Simulation summary

Sn4Rh6B in P6_3/mmc, structure optimized with r2SCAN; HSE06; product ρλ of resistivity and mean free path (constant mean free path, along a): 50.8 ×10⁻¹⁶ Ω m²; product ρλ of resistivity and mean free path (constant mean free path, along c): 21.4 ×10⁻¹⁶ Ω m²; product ρλ of resistivity and mean free path (constant mean free path, from the conductivity's mean over directions): 34.9 ×10⁻¹⁶ Ω m²
RuHfSi in P-62m, structure optimized with r2SCAN; r2SCAN; product ρλ of resistivity and mean free path (constant mean free path, along a): 44.4 ×10⁻¹⁶ Ω m²; product ρλ of resistivity and mean free path (constant mean free path, along c): 6.67 ×10⁻¹⁶ Ω m²; product ρλ of resistivity and mean free path (constant mean free path, from the conductivity's mean over directions): 15.4 ×10⁻¹⁶ Ω m²
In2IrLa in Cmcm, at the r2SCAN equilibrium geometry, lattice constants ordered a < c < b; HSE06; product ρλ of resistivity and mean free path (constant mean free path, along a): 19.9 ×10⁻¹⁶ Ω m²; product ρλ of resistivity and mean free path (constant mean free path, along b): 21.8 ×10⁻¹⁶ Ω m²; product ρλ of resistivity and mean free path (constant mean free path, along c): 16.3 ×10⁻¹⁶ Ω m²; product ρλ of resistivity and mean free path (constant mean free path, from the conductivity's mean over directions): 19.1 ×10⁻¹⁶ Ω m²
Na2Au in I4/mcm, r2SCAN structure; HSE06; product ρλ of resistivity and mean free path (constant mean free path, along a): 23.6 ×10⁻¹⁶ Ω m²; product ρλ of resistivity and mean free path (constant mean free path, along c): 9.09 ×10⁻¹⁶ Ω m²; product ρλ of resistivity and mean free path (constant mean free path, from the conductivity's mean over directions): 15.4 ×10⁻¹⁶ Ω m²
CaCu5-type Cu5Sr; r2SCAN with spin–orbit coupling (remark: not checked against measurements); product ρλ of resistivity and mean free path (constant mean free path, along a): 14.3 ×10⁻¹⁶ Ω m²; product ρλ of resistivity and mean free path (constant mean free path, along c): 7.23 ×10⁻¹⁶ Ω m²; product ρλ of resistivity and mean free path (constant mean free path, averaged over directions): 10.8 ×10⁻¹⁶ Ω m²
Ba3Rh4Ge16 in I4/mmm, r2SCAN structure; r2SCAN with spin–orbit coupling; product ρλ of resistivity and mean free path (constant mean free path, along a): 19.9 ×10⁻¹⁶ Ω m²; product ρλ of resistivity and mean free path (constant mean free path, along c): 36.6 ×10⁻¹⁶ Ω m²; product ρλ of resistivity and mean free path (constant mean free path, from the conductivity's mean over directions): 23.5 ×10⁻¹⁶ Ω m²
GaNb2C MAX phase, structure optimized with r2SCAN; HSE06; product ρλ of resistivity and mean free path (constant mean free path, along a): 10.9 ×10⁻¹⁶ Ω m²; product ρλ of resistivity and mean free path (constant mean free path, along c): 27.3 ×10⁻¹⁶ Ω m²; product ρλ of resistivity and mean free path (constant mean free path, from the conductivity's mean over directions): 13.6 ×10⁻¹⁶ Ω m²
Ir2Si in Pnma, r2SCAN structure, axes b < a < c; r2SCAN; product ρλ of resistivity and mean free path (constant mean free path, along a): 15.4 ×10⁻¹⁶ Ω m²; product ρλ of resistivity and mean free path (constant mean free path, along b): 15.9 ×10⁻¹⁶ Ω m²; product ρλ of resistivity and mean free path (constant mean free path, along c): 22.5 ×10⁻¹⁶ Ω m²; product ρλ of resistivity and mean free path (constant mean free path, from the conductivity's mean over directions): 17.4 ×10⁻¹⁶ Ω m²
Os8Y3B6 in Fmmm, r2SCAN-optimized geometry with lattice parameters a < b < c; LAK; product ρλ of resistivity and mean free path (constant mean free path, along a): 15.2 ×10⁻¹⁶ Ω m²; product ρλ of resistivity and mean free path (constant mean free path, along b): 18.2 ×10⁻¹⁶ Ω m²; product ρλ of resistivity and mean free path (constant mean free path, along c): 15.5 ×10⁻¹⁶ Ω m²; product ρλ of resistivity and mean free path (constant mean free path, from the conductivity's mean over directions): 16.2 ×10⁻¹⁶ Ω m²
MoAl5 in R-3c; PBEsol (remark: not checked against measurements); product ρλ of resistivity and mean free path (constant mean free path, along a): 22.5 ×10⁻¹⁶ Ω m²; product ρλ of resistivity and mean free path (constant mean free path, along c): 19.6 ×10⁻¹⁶ Ω m²; product ρλ of resistivity and mean free path (constant mean free path, averaged over directions): 21.4 ×10⁻¹⁶ Ω m²
HgPd5As in P4/mmm, structure optimized with r2SCAN; LAK; product ρλ of resistivity and mean free path (constant mean free path, along a): 14.4 ×10⁻¹⁶ Ω m²; product ρλ of resistivity and mean free path (constant mean free path, along c): 13.1 ×10⁻¹⁶ Ω m²; product ρλ of resistivity and mean free path (constant mean free path, from the conductivity's mean over directions): 13.9 ×10⁻¹⁶ Ω m²
hcp Ca, structure optimized with r2SCAN; r2SCAN; product ρλ of resistivity and mean free path (constant mean free path, along a): 17.9 ×10⁻¹⁶ Ω m²; product ρλ of resistivity and mean free path (constant mean free path, along c): 14.1 ×10⁻¹⁶ Ω m²; product ρλ of resistivity and mean free path (constant mean free path, from the conductivity's mean over directions): 16.4 ×10⁻¹⁶ Ω m²
Be17Ta2 in R-3m, structure optimized with r2SCAN; LAK; product ρλ of resistivity and mean free path (constant mean free path, along a): 16.4 ×10⁻¹⁶ Ω m²; product ρλ of resistivity and mean free path (constant mean free path, along c): 14.4 ×10⁻¹⁶ Ω m²; product ρλ of resistivity and mean free path (constant mean free path, from the conductivity's mean over directions): 15.7 ×10⁻¹⁶ Ω m²
Ag2BaGe2 in I4/mmm, structure optimized with r2SCAN; PBEsol; product ρλ of resistivity and mean free path (constant mean free path, along a): 18.5 ×10⁻¹⁶ Ω m²; product ρλ of resistivity and mean free path (constant mean free path, along c): 11.1 ×10⁻¹⁶ Ω m²; product ρλ of resistivity and mean free path (constant mean free path, from the conductivity's mean over directions): 15.2 ×10⁻¹⁶ Ω m²
Heusler LuPd2In in Fm-3m, r2SCAN structure; HSE06; product ρλ of resistivity and mean free path (constant mean free path): 10.0 ×10⁻¹⁶ Ω m²
HfSb2 in P4/nmm, structure optimized with r2SCAN; LAK; product ρλ of resistivity and mean free path (constant mean free path, along a): 14.6 ×10⁻¹⁶ Ω m²; product ρλ of resistivity and mean free path (constant mean free path, along c): 53.4 ×10⁻¹⁶ Ω m²; product ρλ of resistivity and mean free path (constant mean free path, from the conductivity's mean over directions): 19.3 ×10⁻¹⁶ Ω m²
Ga7Cs in R-3m, structure optimized with r2SCAN; LAK; product ρλ of resistivity and mean free path (constant mean free path, along a): 39.5 ×10⁻¹⁶ Ω m²; product ρλ of resistivity and mean free path (constant mean free path, along c): 246 ×10⁻¹⁶ Ω m²; product ρλ of resistivity and mean free path (constant mean free path, from the conductivity's mean over directions): 54.8 ×10⁻¹⁶ Ω m²
ZrIr3B4 in P63/m, r2SCAN structure; HSE06; product ρλ of resistivity and mean free path (constant mean free path, along a): 29.6 ×10⁻¹⁶ Ω m²; product ρλ of resistivity and mean free path (constant mean free path, along c): 11.6 ×10⁻¹⁶ Ω m²; product ρλ of resistivity and mean free path (constant mean free path, from the conductivity's mean over directions): 19.5 ×10⁻¹⁶ Ω m²
CrB-type TaB, crystal structure from r2SCAN, cell edges c, a, b in order of increasing length; r2SCAN; product ρλ of resistivity and mean free path (constant mean free path, along a): 19.2 ×10⁻¹⁶ Ω m²; product ρλ of resistivity and mean free path (constant mean free path, along b): 13.0 ×10⁻¹⁶ Ω m²; product ρλ of resistivity and mean free path (constant mean free path, along c): 12.9 ×10⁻¹⁶ Ω m²; product ρλ of resistivity and mean free path (constant mean free path, from the conductivity's mean over directions): 14.5 ×10⁻¹⁶ Ω m²
IrIn3 in Pnma, r2SCAN structure, axes c < a < b; LAK; product ρλ of resistivity and mean free path (constant mean free path, along a): 23.6 ×10⁻¹⁶ Ω m²; product ρλ of resistivity and mean free path (constant mean free path, along b): 20.8 ×10⁻¹⁶ Ω m²; product ρλ of resistivity and mean free path (constant mean free path, along c): 23.1 ×10⁻¹⁶ Ω m²; product ρλ of resistivity and mean free path (constant mean free path, from the conductivity's mean over directions): 22.4 ×10⁻¹⁶ Ω m²
AlY in Pm-3m, structure optimized with r2SCAN; PBEsol; product ρλ of resistivity and mean free path (constant mean free path): 22.0 ×10⁻¹⁶ Ω m²
InPtSc in P-62m, structure optimized with r2SCAN; PBEsol; product ρλ of resistivity and mean free path (constant mean free path, along a): 21.6 ×10⁻¹⁶ Ω m²; product ρλ of resistivity and mean free path (constant mean free path, along c): 9.33 ×10⁻¹⁶ Ω m²; product ρλ of resistivity and mean free path (constant mean free path, from the conductivity's mean over directions): 15.0 ×10⁻¹⁶ Ω m²
AgPt5Si in P4/mmm; r2SCAN with spin–orbit coupling (remark: not checked against measurements); product ρλ of resistivity and mean free path (constant mean free path, along a): 10.4 ×10⁻¹⁶ Ω m²; product ρλ of resistivity and mean free path (constant mean free path, along c): 14.1 ×10⁻¹⁶ Ω m²; product ρλ of resistivity and mean free path (constant mean free path, averaged over directions): 11.4 ×10⁻¹⁶ Ω m²
Rh2Si in Pnma, r2SCAN structure, axes b < a < c; r2SCAN; product ρλ of resistivity and mean free path (constant mean free path, along a): 15.5 ×10⁻¹⁶ Ω m²; product ρλ of resistivity and mean free path (constant mean free path, along b): 15.9 ×10⁻¹⁶ Ω m²; product ρλ of resistivity and mean free path (constant mean free path, along c): 11.4 ×10⁻¹⁶ Ω m²; product ρλ of resistivity and mean free path (constant mean free path, from the conductivity's mean over directions): 13.9 ×10⁻¹⁶ Ω m²
C15 Pt2Na in Fd-3m, structure optimized with r2SCAN; LAK; product ρλ of resistivity and mean free path (constant mean free path): 13.1 ×10⁻¹⁶ Ω m²
GaNb4S8 in F-43m, r2SCAN structure; PBEsol; product ρλ of resistivity and mean free path (constant mean free path): 43.7 ×10⁻¹⁶ Ω m²
antiperovskite AlSc3C in Pm-3m, structure optimized with r2SCAN; r2SCAN (remark: its Fermi surface is small, so slight doping could change this greatly); product ρλ of resistivity and mean free path (constant mean free path): 164 ×10⁻¹⁶ Ω m²
IrO2 in P42/mnm, r2SCAN structure; r2SCAN with spin–orbit coupling; product ρλ of resistivity and mean free path (constant mean free path, along a): 13.2 ×10⁻¹⁶ Ω m²; product ρλ of resistivity and mean free path (constant mean free path, along c): 17.9 ×10⁻¹⁶ Ω m²; product ρλ of resistivity and mean free path (constant mean free path, from the conductivity's mean over directions): 14.5 ×10⁻¹⁶ Ω m²
cubic Laves phase Os2La, structure optimized with r2SCAN; r2SCAN; product ρλ of resistivity and mean free path (constant mean free path): 10.9 ×10⁻¹⁶ Ω m²
Hg2K in Imma, r2SCAN-optimized geometry with lattice parameters a < b < c; HSE06; product ρλ of resistivity and mean free path (constant mean free path, along a): 17.6 ×10⁻¹⁶ Ω m²; product ρλ of resistivity and mean free path (constant mean free path, along b): 15.6 ×10⁻¹⁶ Ω m²; product ρλ of resistivity and mean free path (constant mean free path, along c): 22.1 ×10⁻¹⁶ Ω m²; product ρλ of resistivity and mean free path (constant mean free path, from the conductivity's mean over directions): 18.1 ×10⁻¹⁶ Ω m²
hexagonal ZrP, structure optimized with r2SCAN; r2SCAN with spin–orbit coupling; product ρλ of resistivity and mean free path (constant mean free path, along a): 22.2 ×10⁻¹⁶ Ω m²; product ρλ of resistivity and mean free path (constant mean free path, along c): 37.5 ×10⁻¹⁶ Ω m²; product ρλ of resistivity and mean free path (constant mean free path, from the conductivity's mean over directions): 25.7 ×10⁻¹⁶ Ω m²
MgGa2 in P63/mmc, r2SCAN structure; r2SCAN with spin–orbit coupling; product ρλ of resistivity and mean free path (constant mean free path, along a): 15.6 ×10⁻¹⁶ Ω m²; product ρλ of resistivity and mean free path (constant mean free path, along c): 22.5 ×10⁻¹⁶ Ω m²; product ρλ of resistivity and mean free path (constant mean free path, from the conductivity's mean over directions): 17.4 ×10⁻¹⁶ Ω m²